Calculated properties

1. zinc-blende Si0.5Ge0.5 [F-43m, no. 216], Fe atom occupying a Si lattice site, an ordered alloy, charge -2, spin 2, about Td symmetry, nucleus: Si with 4 Ge at 2.38 to 2.40 Å, 3.94 Å from the atom with the most spin, mean of 12 alike: HSE (remark: rough, as it's sensitive to the k-mesh; the isotropic part lacks core polarization) ²⁹Si A-tensor principal component of least magnitude -4.32 MHz, intermediate-magnitude principal value of the ²⁹Si hyperfine tensor -4.35 MHz, largest-magnitude principal component of A(²⁹Si) -7.06 MHz
2. 4H-SiC, defect pair of a Mg atom occupying a Si lattice site and a Ti atom occupying a Si lattice site, 4H polytype, charge 0, spin 1, on the quasi-cubic site of Si and the quasi-cubic site of Si, about C1 symmetry, nucleus: Si with 4 C at 1.85 to 1.88 Å, 1.85 Å from the atom with the most spin: HSE (remark: the ground state is unsure; the isotropic part lacks core polarization) ²⁹Si A-tensor principal component of least magnitude 14.4 MHz, intermediate-magnitude principal value of the ²⁹Si hyperfine tensor 15.0 MHz, largest-magnitude principal component of A(²⁹Si) 15.7 MHz
3. β-Ga2O3 [C2/m, no. 12], defect pair of a Si atom occupying a Ga lattice site and a Ti atom occupying a Ga lattice site, charge +1, spin 1/2, on the Ga site with 4 O at a mean 1.84 Å and the Ga site with 6 O at a mean 2.00 Å, about Cs symmetry, nucleus: Si with 4 O at 1.64 to 1.65 Å, part of the defect, 3.31 Å from the atom with the most spin: HSE (remark: the isotropic part lacks core polarization) ²⁹Si A-tensor principal component of least magnitude -0.02 MHz, intermediate-magnitude principal value of the ²⁹Si hyperfine tensor 0.07 MHz, largest-magnitude principal component of A(²⁹Si) -1.19 MHz
4. Si2N2O [Cmc21], C on N's site next to O on N's site, charge +1, spin 1/2, about C1 symmetry, nucleus: Si with 1 O at 1.61 Å, 2 N at 1.72 to 1.73 Å and 1 C at 1.81 Å, 1.81 Å from the atom with the most spin: HSE (remark: the isotropic part lacks core polarization) ²⁹Si A-tensor principal component of least magnitude 30.2 MHz, intermediate-magnitude principal value of the ²⁹Si hyperfine tensor 32.7 MHz, largest-magnitude principal component of A(²⁹Si) 34.2 MHz
5. beta-Si3N4 [P6_3/m, no. 176], defect pair of a C atom occupying a Si lattice site and a Ti atom occupying a Si lattice site, charge -3, spin 1/2, about C1 symmetry, nucleus: Si with 4 N at 1.67 to 1.76 Å, 3.32 Å from the atom with the most spin: HSE (remark: the isotropic part lacks core polarization) ²⁹Si A-tensor principal component of least magnitude -21.1 MHz, intermediate-magnitude principal value of the ²⁹Si hyperfine tensor -21.2 MHz, largest-magnitude principal component of A(²⁹Si) -25.4 MHz